DFT results

With r2SCAN+U, we obtain for BaV(SO4)2 [R-3] a Ba phonon band center of 90 1/cm, a V phonon band center of 245 1/cm, a S phonon band center of 688 1/cm and an O phonon band center of 511 1/cm.